Relaxed structures from a DFT study of these cases:
- tetrakis(dimethylamido)hafnium adsorbed on a full inhibitor layer of butyl(dimethylamino)dimethylsilane (bound by SiMe2(nBu)(NMe2) + H* → SiC6H15* + C2H7N; 2.5 per nm²) on amorphous HfO2 with 6.7 OH per nm²
- the reaction Hf(NMe2)4 → HfC8H24N4(H)* (in which the surface's O-H bond parts, with what it took from the surface in brackets; Hf(NMe2)4 = tetrakis(dimethylamido)hafnium) at a full inhibitor layer of butyl(dimethylamino)dimethylsilane (bound by SiMe2(nBu)(NMe2) + H* → SiC6H15* + C2H7N; 2.5 per nm²) on amorphous HfO2 with 6.7 OH per nm²
- the reaction O-H* + Hf(NMe2)4 → O-Hf(NMe2)3* + HNMe2 (Hf(NMe2)4 = tetrakis(dimethylamido)hafnium) at a full inhibitor layer of butyl(dimethylamino)dimethylsilane (bound by SiMe2(nBu)(NMe2) + H* → SiC6H15* + C2H7N; 2.5 per nm²) on amorphous HfO2 with 6.7 OH per nm²
- the reaction O-[C6H15Si]* + Hf(NMe2)4 → O-Hf(NMe2)3* + [C6H15Si]NMe2 (Hf(NMe2)4 = tetrakis(dimethylamido)hafnium) at a full inhibitor layer of butyl(dimethylamino)dimethylsilane (bound by SiMe2(nBu)(NMe2) + H* → SiC6H15* + C2H7N; 2.5 per nm²) on amorphous HfO2 with 6.7 OH per nm²
- tetrakis(dimethylamido)hafnium adsorbed on a full inhibitor layer of butyl(dimethylamino)dimethylsilane (bound by SiMe2(nBu)(NMe2) + H* → SiC6H15* + C2H7N; 2.5 per nm²), less one molecule per cell, on amorphous HfO2 with 6.7 OH per nm²
- the reaction O-H* + Hf(NMe2)4 → O-Hf(NMe2)3* + HNMe2 (Hf(NMe2)4 = tetrakis(dimethylamido)hafnium) at a full inhibitor layer of butyl(dimethylamino)dimethylsilane (bound by SiMe2(nBu)(NMe2) + H* → SiC6H15* + C2H7N; 2.5 per nm²), less one molecule per cell, on amorphous HfO2 with 6.7 OH per nm²
- the reaction Hf(NMe2)4 → HfC8H24N4(H)* (in which the surface's O-H bond parts, with what it took from the surface in brackets; Hf(NMe2)4 = tetrakis(dimethylamido)hafnium) at a full inhibitor layer of butyl(dimethylamino)dimethylsilane (bound by SiMe2(nBu)(NMe2) + H* → SiC6H15* + C2H7N; 2.5 per nm²), less one molecule per cell, on amorphous HfO2 with 6.7 OH per nm²
- the reaction O-[C6H15Si]* + Hf(NMe2)4 → O-Hf(NMe2)3* + [C6H15Si]NMe2 (Hf(NMe2)4 = tetrakis(dimethylamido)hafnium) at a full inhibitor layer of butyl(dimethylamino)dimethylsilane (bound by SiMe2(nBu)(NMe2) + H* → SiC6H15* + C2H7N; 2.5 per nm²), less one molecule per cell, on amorphous HfO2 with 6.7 OH per nm²

They can include metastable forms and reference structures, such as a clean host or a free molecule. Learned potentials proposed many of the starting structures, and made any amorphous part.

A slab (C20H66Hf29N4O63Si2), relaxed in r2SCAN+rVV10 with the first 49 atoms held:
184
Lattice="11.0452 0 0 -0.3012 10.8186 0 0 0 32.5" pbc="T T F"
H 3.936 6.808 6
O 4.147 7.473 6.655
H 0.503 1.544 7.021
H 2.618 3.776 7.005
O 1.034 0.885 7.479
O 1.971 3.436 7.627
H 6.892 8.544 7.691
O 1.544 9.102 7.869
O 9.528 8.735 8.066
Hf 3.057 7.979 8.209
H 4.377 10.627 8.22
O 2.018 6.307 8.3
O 4.565 9.685 8.312
O 6.901 8.257 8.61
Hf -0.088 9.996 8.559
O 10.165 4.413 8.75
Hf 2.333 1.742 8.914
O 4.261 1.958 8.916
Hf 1.026 4.792 8.981
H 6.879 6.044 8.958
O 9.872 0.572 9.287
O 6.962 5.309 9.578
O 7.571 2.533 9.751
Hf 8.725 8.243 9.782
O 1.72 0.124 9.932
Hf 5.617 9.168 10.042
O 1.548 3.061 10.13
Hf 8.717 4.309 10.109
O 3.958 7.954 10.117
Hf 5.618 2.347 10.356
O 9.403 6.454 10.389
O 10.53 9.066 10.431
O 5.564 0.263 10.567
Hf 8.797 1.012 10.78
O 7.66 9.826 10.836
O 0.983 5.385 10.872
O 5.046 4.194 10.951
O 6.887 7.56 10.973
O 9.74 2.813 11.216
Hf 6.206 5.764 11.69
O 1.466 8.172 11.661
Hf 0.733 10.249 11.7
Hf -0.152 6.857 11.828
Hf 0.517 3.438 11.92
O 7.726 4.499 11.956
O 4.279 2.079 12.061
O 6.846 1.814 12.203
Hf 3.387 7.977 12.179
O 5.192 9.052 12.168
O 9.97 0.178 12.264
O 4.174 6.134 12.349
O 0.992 1.498 12.36
Hf 5.145 0.306 12.637
O 10.295 5.037 12.612
O 2.782 10.2 12.564
Hf 7.374 8.699 12.749
Hf 4.023 3.951 12.823
O 9.408 8.103 12.8
O 2.047 4.027 13.165
O 6.752 6.896 13.472
O 6.693 10.469 13.487
Hf 7.461 3.159 13.58
O 5.802 4.343 13.606
O 0.447 9.907 13.733
O 0.404 6.871 13.918
Hf 10.785 1.077 14
O 3.016 8.124 14.239
O 8.847 1.755 14.268
O -0.051 3.153 14.291
O 4.46 0.073 14.551
Hf 10.273 5.141 14.597
O 3.876 2.761 14.68
Hf 10.14 8.614 14.739
O 8.304 4.72 14.819
Hf 2.249 10.11 14.76
O 7.92 8.762 14.858
O 6.514 1.911 15.028
H 5.724 4.973 14.987
Hf 7.87 0.177 15.141
O 1.582 1.203 15.074
O 3.239 5.215 15.139
Hf 1.924 3.33 15.167
Hf 7.462 6.671 15.374
Hf 1.935 6.828 15.352
O 9.603 10.534 15.386
O 9.498 6.846 15.615
Hf 4.777 1.514 15.942
O 0.792 5.063 15.868
O 5.833 5.428 15.897
O 0.992 8.632 15.875
O 6.451 0.036 16.675
O 3.391 0.03 16.789
H 8.542 2.479 16.777
Hf 4.116 4.828 16.933
H 5.92 9.981 17.015
H 6.318 3.301 17.106
O 2.797 3.352 17.054
H 8.352 4.901 17.106
O 3.066 6.69 17.15
O 7.028 7.457 17.189
H 0.365 0.239 17.343
O 5.392 3.097 17.286
H 9.705 9.173 17.765
H 0.948 1.808 17.899
C 8.627 2.327 17.861
H 3.035 7.236 17.938
H 9.252 1.446 18.033
C 0.919 0.744 18.139
H 10.248 3.707 18.134
C 8.433 4.838 18.195
H 0.993 4.976 18.249
H 9.99 6.327 18.229
H 1.521 8.52 18.234
Si 2.632 0.025 18.255
H 7.631 2.109 18.252
H 8.324 10.074 18.403
C 9.226 3.572 18.501
Si 7.912 7.621 18.542
C 8.941 9.18 18.547
H 7.404 4.716 18.551
C 9.043 6.129 18.743
H 5.757 0.797 18.871
C 2.117 9.112 18.932
H 0.368 0.597 19.072
H 2.418 3.567 19.1
O 4.339 5.209 19.1
H 5.161 5.708 19.202
H 3.065 8.615 19.165
H 3.746 1.994 19.334
C 1.215 5.173 19.299
H 1.777 6.106 19.361
C 3.702 0.915 19.527
H 9.463 9.295 19.503
H 4.864 10.118 19.541
H 9.296 3.44 19.589
C 5.135 0.389 19.672
H 0.284 5.294 19.845
H 9.277 6.013 19.811
H 0.355 2.694 19.871
N 1.989 4.05 19.901
H 5.93 8.35 19.864
H 1.56 9.179 19.87
C 6.773 7.677 20.032
H 6.425 3.691 20.104
H 6.37 6.699 20.315
H 7.79 1.118 20.362
H 3.182 0.79 20.489
C 1.085 3.094 20.571
H 7.559 4.83 20.867
H 7.313 8.04 20.912
H 7.196 10.277 20.86
C 5.758 0.747 21.016
H 1.667 2.282 21
C 7.257 0.498 21.087
C 6.714 4.149 21.053
H 5.554 1.803 21.209
Hf 3.62 5.025 21.211
H 0.559 3.605 21.375
H 1.251 8.067 21.563
H 3.554 8.913 21.597
H 7.092 3.351 21.71
N 5.598 4.836 21.652
H 0.949 6.344 21.731
N 2.993 6.884 21.749
H 5.243 0.194 21.812
H 4.881 7.796 21.932
H 7.656 0.725 22.079
C 1.605 7.154 22.061
C 3.831 7.999 22.143
N 3.046 3.881 22.839
H 4.776 2.69 22.907
H 6.748 6.105 22.896
C 5.951 5.349 22.965
H 1.45 7.287 23.143
H 3.278 1.801 23.22
H 3.733 8.22 23.218
H 1.225 4.873 23.252
C 3.796 2.763 23.374
H 5.09 5.814 23.453
H 1.209 3.14 23.605
C 1.837 4.047 23.616
H 6.308 4.546 23.627
H 3.942 2.871 24.461
H 2.07 4.254 24.672

A slab (C20H66Hf29N4O63Si2), relaxed in r2SCAN+rVV10 with the first 49 atoms held:
184
Lattice="11.0452 0 0 -0.3012 10.8186 0 0 0 32.5" pbc="T T F"
H 3.936 6.808 6
O 4.147 7.473 6.655
H 0.503 1.544 7.021
H 2.618 3.776 7.005
O 1.034 0.885 7.479
O 1.971 3.436 7.627
H 6.892 8.544 7.691
O 1.544 9.102 7.869
O 9.528 8.735 8.066
Hf 3.057 7.979 8.209
H 4.377 10.627 8.22
O 2.018 6.307 8.3
O 4.565 9.685 8.312
O 6.901 8.257 8.61
Hf -0.088 9.996 8.559
O 10.165 4.413 8.75
Hf 2.333 1.742 8.914
O 4.261 1.958 8.916
Hf 1.026 4.792 8.981
H 6.879 6.044 8.958
O 9.872 0.572 9.287
O 6.962 5.309 9.578
O 7.571 2.533 9.751
Hf 8.725 8.243 9.782
O 1.72 0.124 9.932
Hf 5.617 9.168 10.042
O 1.548 3.061 10.13
Hf 8.717 4.309 10.109
O 3.958 7.954 10.117
Hf 5.618 2.347 10.356
O 9.403 6.454 10.389
O 10.53 9.066 10.431
O 5.564 0.263 10.567
Hf 8.797 1.012 10.78
O 7.66 9.826 10.836
O 0.983 5.385 10.872
O 5.046 4.194 10.951
O 6.887 7.56 10.973
O 9.74 2.813 11.216
Hf 6.206 5.764 11.69
O 1.466 8.172 11.661
Hf 0.733 10.249 11.7
Hf -0.152 6.857 11.828
Hf 0.517 3.438 11.92
O 7.726 4.499 11.956
O 4.279 2.079 12.061
O 6.846 1.814 12.203
Hf 3.387 7.977 12.179
O 5.192 9.052 12.168
O 9.969 0.176 12.26
O 0.996 1.495 12.349
O 4.177 6.128 12.357
Hf 5.15 0.301 12.643
O 10.29 5.04 12.607
O 2.786 10.194 12.565
Hf 7.38 8.701 12.746
Hf 4.039 3.945 12.826
O 9.415 8.105 12.796
O 2.064 4.025 13.154
O 6.762 6.9 13.468
O 6.694 10.468 13.494
Hf 7.469 3.154 13.59
O 5.804 4.343 13.623
O 0.45 9.915 13.73
O 0.409 6.862 13.915
Hf 10.777 1.071 13.989
O -0.049 3.154 14.225
O 3.013 8.11 14.242
O 8.847 1.754 14.274
O 4.462 0.061 14.556
Hf 10.26 5.145 14.594
O 3.86 2.757 14.732
Hf 10.151 8.62 14.735
O 8.305 4.714 14.83
O 7.939 8.772 14.842
Hf 2.247 10.104 14.769
H 5.748 4.988 14.934
O 6.506 1.895 15.013
O 1.562 1.223 15.064
Hf 1.891 3.331 15.103
Hf 7.872 0.175 15.153
O 3.223 5.186 15.169
Hf 7.489 6.708 15.38
Hf 1.934 6.814 15.356
O 9.605 10.539 15.377
O 9.518 6.849 15.611
O 0.79 5.019 15.846
O 5.847 5.465 15.852
O 0.99 8.63 15.851
Hf 4.791 1.482 15.963
O 6.45 0.052 16.702
O 3.339 0.035 16.779
H 8.331 2.658 16.786
Hf 4.235 4.917 16.934
O 2.808 3.309 17.088
O 3.077 6.706 17.131
O 7.03 7.535 17.133
H 5.953 10.002 17.078
H 0.272 0.261 17.337
O 5.357 3.09 17.294
H 6.315 3.204 17.319
H 7.918 4.998 17.373
H 9.38 1.641 17.791
C 8.659 2.464 17.815
H 10.161 4.011 17.824
H 9.79 9.103 17.764
H 0.857 1.823 17.89
H 3.073 7.242 17.93
H 2.439 3.167 17.968
H 1.458 8.461 18.044
C 0.852 0.755 18.119
Si 2.243 10.791 18.245
H 9.836 6.413 18.29
H 8.455 10.163 18.251
H 7.798 2.122 18.395
C 9.273 3.73 18.404
C 8.302 4.909 18.399
Si 7.826 7.756 18.546
C 8.977 9.229 18.484
H 1.095 4.572 18.647
C 8.907 6.24 18.85
C 1.945 9.041 18.825
O 4.492 5.357 18.925
H 7.427 4.672 19.016
H 0.314 0.622 19.062
H 2.855 8.551 19.194
H 5.342 5.06 19.334
H 1.935 5.964 19.324
H 4.649 0.608 19.395
H 9.625 3.542 19.425
H 9.447 9.365 19.464
C 3.582 0.8 19.577
H 3.46 1.891 19.567
C 1.369 5.067 19.593
H 6.004 9.015 19.618
H 1.262 9.073 19.677
H 9.196 6.186 19.905
C 6.559 8.105 19.872
H 0.421 5.405 20.039
H 5.827 7.301 19.965
H 5.42 2.654 20.177
H 0.939 2.476 20.293
H 7.15 3.012 20.27
N 2.116 4.228 20.51
C 6.192 3.106 20.803
H 7.022 8.273 20.848
C 3.186 0.246 20.954
H 3.049 9.985 20.958
H 2.105 0.379 21.1
C 1.281 3.187 21.06
N 5.883 4.494 21.099
Hf 3.839 5.124 21.217
H 7.937 4.962 21.264
H 1.228 6.938 21.43
H 0.371 3.605 21.526
H 6.288 2.493 21.713
N 3.309 7.038 21.716
H 1.822 2.63 21.824
C 6.996 5.077 21.824
H 1.831 8.559 21.77
H 6.853 6.144 21.995
C 1.967 7.497 22.006
H 4.969 0.54 22.112
H 3.892 1.924 22.123
C 3.913 0.83 22.158
H 4.447 8.762 22.24
H 5.263 7.227 22.482
C 4.287 7.718 22.544
H 7.158 4.6 22.803
N 3.671 4.34 23.111
H 1.723 7.38 23.074
H 1.677 5.026 23.192
H 5.527 3.418 23.445
C 3.291 0.351 23.465
H 2.907 10.081 23.491
H 2.283 0.759 23.584
H 3.991 7.717 23.605
C 2.441 4.592 23.84
C 4.642 3.736 23.992
H 3.877 0.659 24.331
H 2.027 3.661 24.258
H 4.227 2.854 24.499
H 2.597 5.281 24.684
H 4.964 4.431 24.785

A slab (C12H42Hf28O63Si2), relaxed in r2SCAN+rVV10 with the first 49 atoms held:
147
Lattice="11.0452 0 0 -0.3012 10.8186 0 0 0 30" pbc="T T F"
H 3.936 6.808 6
O 4.147 7.473 6.655
H 0.503 1.544 7.021
H 2.618 3.776 7.005
O 1.034 0.885 7.479
O 1.971 3.436 7.627
H 6.892 8.544 7.691
O 1.544 9.102 7.87
O 9.528 8.735 8.066
Hf 3.057 7.979 8.209
H 4.377 10.627 8.22
O 2.018 6.307 8.3
O 4.565 9.685 8.312
O 6.901 8.257 8.61
Hf -0.088 9.996 8.559
O 10.165 4.413 8.75
Hf 2.333 1.742 8.914
O 4.261 1.958 8.916
Hf 1.026 4.792 8.981
H 6.879 6.044 8.958
O 9.872 0.572 9.287
O 6.962 5.309 9.578
O 7.571 2.533 9.751
Hf 8.725 8.243 9.782
O 1.72 0.124 9.932
Hf 5.617 9.168 10.042
O 1.548 3.061 10.13
Hf 8.717 4.309 10.109
O 3.958 7.954 10.117
Hf 5.618 2.347 10.356
O 9.403 6.454 10.389
O 10.53 9.066 10.431
O 5.564 0.263 10.567
Hf 8.797 1.012 10.78
O 7.66 9.826 10.836
O 0.983 5.385 10.872
O 5.046 4.194 10.951
O 6.887 7.56 10.973
O 9.74 2.813 11.216
Hf 6.206 5.764 11.69
O 1.466 8.172 11.661
Hf 0.733 10.249 11.7
Hf -0.152 6.857 11.828
Hf 0.517 3.438 11.92
O 7.726 4.499 11.956
O 4.279 2.079 12.061
O 6.846 1.814 12.203
Hf 3.387 7.977 12.179
O 5.192 9.052 12.168
O 9.965 0.173 12.263
O 0.994 1.489 12.347
O 4.181 6.126 12.35
Hf 5.151 0.299 12.636
O 10.288 5.042 12.603
O 2.786 10.192 12.559
Hf 7.382 8.695 12.748
Hf 4.044 3.957 12.826
O 9.416 8.104 12.802
O 2.07 3.999 13.134
O 6.766 6.895 13.47
O 6.698 10.463 13.493
Hf 7.48 3.151 13.586
O 5.813 4.329 13.619
O 0.45 9.911 13.732
O 0.407 6.865 13.918
Hf 10.778 1.066 13.987
O -0.057 3.153 14.204
O 3.007 8.12 14.246
O 8.853 1.748 14.278
O 4.46 0.06 14.544
Hf 10.257 5.148 14.589
Hf 10.157 8.618 14.746
O 3.868 2.78 14.8
O 8.306 4.71 14.84
Hf 2.243 10.099 14.775
H 5.763 4.994 14.92
O 7.936 8.768 14.854
O 6.524 1.884 15.016
O 1.556 1.226 15.068
Hf 1.879 3.329 15.084
O 3.214 5.22 15.086
Hf 7.884 0.162 15.15
Hf 7.495 6.701 15.39
Hf 1.928 6.814 15.361
O 9.612 10.534 15.389
O 9.525 6.845 15.618
O 0.781 5.007 15.837
O 5.856 5.461 15.839
O 0.991 8.642 15.87
Hf 4.821 1.452 15.957
O 6.468 0.026 16.704
O 3.358 0.033 16.77
H 8.299 2.514 16.899
Hf 4.216 4.874 16.874
O 2.695 3.36 17.09
O 3.009 6.63 17.147
H 5.978 9.973 17.076
O 7.073 7.474 17.174
O 5.327 3.061 17.299
H 6.281 3.202 17.338
H 7.841 4.863 17.511
H 0.354 0.126 17.557
H 10.139 3.924 17.805
H 9.387 1.517 17.884
C 8.671 2.343 17.918
H 2.128 3.476 17.86
H 9.747 9.021 17.889
H 0.897 1.738 17.993
H 2.994 7.031 18.02
Si 2.697 0.022 18.297
C 0.954 0.687 18.279
H 9.813 6.289 18.324
C 9.302 3.625 18.45
H 1.653 8.503 18.384
H 8.398 10.05 18.395
H 7.829 2.022 18.539
C 8.3 4.776 18.507
Si 7.811 7.632 18.625
C 8.941 9.125 18.621
O 4.439 5.339 18.807
C 8.905 6.12 18.917
C 2.319 9.113 18.997
H 3.801 2.093 19.084
H 3.313 8.657 19.056
H 4.868 0.721 19.214
H 7.477 4.509 19.185
H 0.485 0.574 19.26
C 3.831 1.042 19.394
H 9.726 3.454 19.445
H 4.951 4.735 19.351
H 9.414 9.26 19.598
H 5.984 8.814 19.778
H 5.764 7.069 19.91
C 6.51 7.867 19.942
H 9.23 6.083 19.964
H 1.912 9.138 20.011
C 3.54 0.952 20.894
H 6.945 7.908 20.944
H 2.493 1.216 21.092
H 3.361 10.738 21.238
H 4.302 2.896 21.399
H 5.487 1.609 21.51
C 4.442 1.859 21.726
C 4.181 1.748 23.221
H 3.151 2.025 23.46
H 4.337 0.724 23.569
H 4.842 2.4 23.796

A slab (C12H42Hf28O63Si2), relaxed in r2SCAN+rVV10 with the first 49 atoms held:
147
Lattice="11.0452 0 0 -0.3012 10.8186 0 0 0 30" pbc="T T F"
H 3.936 6.808 6
O 4.147 7.473 6.655
H 0.503 1.544 7.021
H 2.618 3.776 7.005
O 1.034 0.885 7.479
O 1.971 3.436 7.627
H 6.892 8.544 7.691
O 1.544 9.102 7.87
O 9.528 8.735 8.066
Hf 3.057 7.979 8.209
H 4.377 10.627 8.22
O 2.018 6.307 8.3
O 4.565 9.685 8.312
O 6.901 8.257 8.61
Hf -0.088 9.996 8.559
O 10.165 4.413 8.75
Hf 2.333 1.742 8.914
O 4.261 1.958 8.916
Hf 1.026 4.792 8.981
H 6.879 6.044 8.958
O 9.872 0.572 9.287
O 6.962 5.309 9.578
O 7.571 2.533 9.751
Hf 8.725 8.243 9.782
O 1.72 0.124 9.932
Hf 5.617 9.168 10.042
O 1.548 3.061 10.13
Hf 8.717 4.309 10.109
O 3.958 7.954 10.117
Hf 5.618 2.347 10.356
O 9.403 6.454 10.389
O 10.53 9.066 10.431
O 5.564 0.263 10.567
Hf 8.797 1.012 10.78
O 7.66 9.826 10.836
O 0.983 5.385 10.872
O 5.046 4.194 10.951
O 6.887 7.56 10.973
O 9.74 2.813 11.216
Hf 6.206 5.764 11.69
O 1.466 8.172 11.661
Hf 0.733 10.249 11.7
Hf -0.152 6.857 11.828
Hf 0.517 3.438 11.92
O 7.726 4.499 11.956
O 4.279 2.079 12.061
O 6.846 1.814 12.203
Hf 3.387 7.977 12.179
O 5.192 9.052 12.168
O 9.963 0.166 12.26
O 0.985 1.482 12.337
O 4.173 6.117 12.333
Hf 5.15 0.297 12.639
O 10.289 5.037 12.591
O 2.792 10.187 12.55
Hf 4.032 3.991 12.789
O 9.409 8.099 12.799
Hf 7.378 8.686 12.753
O 2.081 3.911 13.146
O 6.751 6.882 13.468
O 6.696 10.453 13.494
Hf 7.473 3.133 13.597
O 5.788 4.284 13.604
O 0.456 9.904 13.729
O 0.405 6.863 13.904
Hf 10.785 1.065 13.98
O -0.066 3.151 14.215
O 3.022 8.123 14.243
O 8.859 1.738 14.26
O 4.435 0.093 14.545
Hf 10.241 5.142 14.574
Hf 10.159 8.601 14.741
O 8.289 4.707 14.826
Hf 2.239 10.097 14.779
H 5.732 5.004 14.878
O 7.928 8.75 14.864
O 6.538 1.854 15.035
O 3.208 5.217 15.005
Hf 7.908 0.148 15.143
O 1.574 1.222 15.053
O 3.893 2.843 15.137
Hf 1.871 3.327 15.132
Hf 1.938 6.795 15.344
Hf 7.477 6.669 15.398
O 9.625 10.52 15.376
O 9.514 6.832 15.602
O 0.76 5.034 15.815
O 5.824 5.444 15.798
O 0.996 8.628 15.862
Hf 4.891 1.361 16.044
O 6.212 10.741 16.698
Hf 4.202 4.725 16.812
O 3.064 10.813 16.809
H 8.056 2.391 16.925
H 6.07 9.855 17.057
O 2.415 3.551 17.203
O 2.961 6.489 17.15
O 7.111 7.39 17.226
H 0.298 0.128 17.388
O 5.143 2.884 17.468
H 10.096 3.727 17.501
H 7.801 4.729 17.527
H 1.73 4.069 17.645
H 9.303 1.359 17.693
C 8.614 2.197 17.847
H 9.812 8.959 17.816
H 0.884 1.693 17.968
H 2.91 6.937 17.997
H 9.924 6.117 18.076
C 0.867 0.622 18.177
H 5.631 3.032 18.283
C 9.351 3.463 18.265
Si 2.302 10.785 18.294
C 8.395 4.639 18.446
H 1.588 8.424 18.361
H 8.461 9.922 18.427
H 7.889 1.891 18.606
O 4.894 5.263 18.588
Si 7.974 7.48 18.615
C 9.047 9.011 18.596
C 9.086 5.968 18.769
H 5.1 6.155 18.874
H 3.281 8.604 18.933
H 5.563 0.362 18.983
C 2.273 9.033 18.954
H 0.339 0.468 19.123
H 3.592 2.039 19.199
H 9.913 3.289 19.19
H 7.663 4.399 19.228
C 3.556 0.999 19.539
H 9.574 9.136 19.546
H 9.524 5.931 19.775
C 4.957 0.492 19.89
H 6.005 8.315 19.896
H 1.934 9.023 19.993
C 6.814 7.6 20.083
H 4.582 10.311 20.337
H 7.679 0.547 20.408
H 5.888 2.375 20.385
H 6.371 6.638 20.354
H 2.941 1.01 20.451
C 5.727 1.393 20.851
H 7.357 7.959 20.962
C 7.059 0.789 21.276
H 5.108 1.589 21.733
H 6.6 10.677 21.828
H 7.628 1.466 21.915

A slab (C20H66Hf29N4O63Si2), relaxed in r2SCAN+rVV10 with the first 49 atoms held:
184
Lattice="11.0452 0 0 -0.3012 10.8186 0 0 0 32.5" pbc="T T F"
H 3.936 6.808 6
O 4.147 7.473 6.655
H 0.503 1.544 7.021
H 2.618 3.776 7.005
O 1.034 0.885 7.479
O 1.971 3.436 7.627
H 6.892 8.544 7.691
O 1.544 9.102 7.869
O 9.528 8.735 8.066
Hf 3.057 7.979 8.209
H 4.377 10.627 8.22
O 2.018 6.307 8.3
O 4.565 9.685 8.312
O 6.901 8.257 8.61
Hf -0.088 9.996 8.559
O 10.165 4.413 8.75
Hf 2.333 1.742 8.914
O 4.261 1.958 8.916
Hf 1.026 4.792 8.981
H 6.879 6.044 8.958
O 9.872 0.572 9.287
O 6.962 5.309 9.578
O 7.571 2.533 9.751
Hf 8.725 8.243 9.782
O 1.72 0.124 9.932
Hf 5.617 9.168 10.042
O 1.548 3.061 10.13
Hf 8.717 4.309 10.109
O 3.958 7.954 10.117
Hf 5.618 2.347 10.356
O 9.403 6.454 10.389
O 10.53 9.066 10.431
O 5.564 0.263 10.567
Hf 8.797 1.012 10.78
O 7.66 9.826 10.836
O 0.983 5.385 10.872
O 5.046 4.194 10.951
O 6.887 7.56 10.973
O 9.74 2.813 11.216
Hf 6.206 5.764 11.69
O 1.466 8.172 11.661
Hf 0.733 10.249 11.7
Hf -0.152 6.857 11.828
Hf 0.517 3.438 11.92
O 7.726 4.499 11.956
O 4.279 2.079 12.061
O 6.846 1.814 12.203
Hf 3.387 7.977 12.179
O 5.192 9.052 12.168
O 9.969 0.178 12.263
O 0.997 1.498 12.355
O 4.178 6.129 12.361
Hf 5.147 0.301 12.642
O 10.289 5.039 12.606
O 2.783 10.195 12.567
Hf 7.381 8.704 12.742
Hf 4.041 3.944 12.83
O 9.415 8.102 12.796
O 2.061 4.043 13.16
O 6.756 6.901 13.467
O 6.696 10.471 13.485
Hf 7.46 3.159 13.586
O 5.8 4.34 13.634
O 0.448 9.915 13.731
O 0.408 6.859 13.92
Hf 10.78 1.075 13.996
O -0.043 3.159 14.234
O 3.012 8.106 14.238
O 8.848 1.759 14.279
O 4.465 0.04 14.559
Hf 10.262 5.15 14.593
O 3.845 2.732 14.704
Hf 10.154 8.616 14.737
O 8.301 4.722 14.822
O 7.936 8.773 14.836
Hf 2.241 10.096 14.767
O 6.503 1.891 15.009
H 5.701 5.003 15.041
Hf 7.872 0.173 15.145
O 1.56 1.22 15.076
Hf 1.901 3.345 15.109
O 3.22 5.165 15.226
Hf 7.476 6.704 15.367
Hf 1.955 6.794 15.357
O 9.605 10.537 15.386
O 9.507 6.85 15.616
Hf 4.781 1.485 15.942
O 0.776 5.02 15.863
O 5.84 5.484 15.928
O 0.991 8.629 15.852
O 6.457 0.038 16.699
H 8.394 2.588 16.731
O 3.34 0.047 16.788
H 5.949 9.971 17.027
O 2.815 3.3 17.111
Hf 4.224 4.931 17.077
O 3.076 6.759 17.136
O 7.036 7.563 17.123
H 6.324 3.225 17.165
H 8.152 5.009 17.174
O 5.376 3.076 17.268
H 0.278 0.29 17.364
H 9.367 1.577 17.811
C 8.657 2.408 17.78
H 9.819 9.056 17.819
H 0.842 1.86 17.909
H 10.192 3.915 17.861
H 3.032 7.31 17.922
H 2.441 3.081 17.971
H 1.43 8.52 18.032
C 0.858 0.793 18.142
Si 2.551 0.004 18.245
C 8.326 4.879 18.247
H 7.755 2.09 18.308
H 8.499 10.124 18.32
C 9.256 3.676 18.377
H 9.836 6.388 18.411
Si 7.817 7.735 18.536
C 9.006 9.178 18.539
H 7.338 4.624 18.646
H 0.963 4.41 18.655
C 1.916 9.082 18.829
C 8.853 6.18 18.855
O 4.395 5.265 18.998
H 0.329 0.651 19.09
H 1.769 5.872 19.203
H 2.807 8.567 19.206
H 4.677 0.622 19.372
H 9.526 3.513 19.429
H 9.471 9.281 19.525
C 3.614 0.818 19.577
H 3.503 1.911 19.584
C 1.226 4.987 19.552
H 6.042 9.053 19.584
H 5.749 3.026 19.725
H 1.219 9.125 19.668
H 5.721 7.352 19.843
C 6.519 8.099 19.836
H 9.036 6.054 19.929
H 0.28 5.336 19.989
H 6.314 5.198 20.079
H 0.853 2.468 20.413
H 7.394 3.031 20.399
N 2.004 4.238 20.521
C 6.344 3.26 20.61
H 6.928 8.208 20.843
N 6.167 4.685 20.945
H 3.087 9.984 20.936
C 3.238 0.248 20.95
Hf 3.782 5.14 20.956
H 2.162 0.392 21.122
C 1.222 3.201 21.145
H 1.109 7.016 21.266
H 6.013 2.635 21.435
N 3.185 7.005 21.553
H 0.334 3.616 21.653
H 8.166 4.796 21.654
H 1.777 8.576 21.745
H 1.818 2.671 21.888
C 7.163 5.15 21.922
H 7.174 6.238 21.936
C 1.867 7.493 21.888
H 5.056 0.54 22.052
C 3.997 0.815 22.14
H 3.95 1.908 22.118
H 4.432 8.648 22.095
H 5.157 7.061 22.295
C 4.211 7.61 22.381
N 3.946 4.294 22.876
H 6.92 4.791 22.917
H 1.617 7.294 22.944
H 1.987 5.097 23.036
H 5.708 3.186 23.252
H 3.936 7.601 23.448
C 3.432 0.305 23.461
H 3.072 10.033 23.472
H 2.42 0.688 23.62
C 2.758 4.631 23.653
C 4.867 3.642 23.772
H 2.311 3.732 24.107
H 4.041 0.612 24.313
H 4.372 2.84 24.338
H 5.276 4.339 24.525
H 2.991 5.324 24.477
